a freestanding (1̄11)-oriented monoclinic Hf₀.₅Zr₀.₅O₂ (P21/c) thin film with a thickness of 6 cation layers (Hf and Zr in alternate planes, bare, doped with 1 N for O and 1 F for O per 44 Å² cell, dopants in the second cation layer) was studied in LDA on r2SCAN+rVV10 geometries (remark: not checked against measurements), where its E_sol, N from HF and NH₃, H₂O given off equals 1.453 eV per N and its ΔE_vac(doped) − ΔE_vac(undoped) with ΔE_vac taken as dopant-side face minus far face equals 0.08 eV.
a freestanding (111)-oriented monoclinic HfO₂ (P21/c) thin film with a thickness of 6 cation layers (bare, doped with 2 N for O and 1 O vacancy per 49 Å² cell, dopants in the middle layers) was studied in LDA on r2SCAN+rVV10 geometries (remark: not checked against measurements), where its reaction energy for N doping by NH₃ with H₂O given off equals 3.273 eV per N and its magnitude of the dopant-induced change in the vacuum potential step across the slab equals 0.01 eV.